DFT results

Within r²SCAN+U, monoclinic LiCoP2O7 (P21) is found to have a calculated smallest valence-to-conduction band separation at the same k-point of 1.60 eV.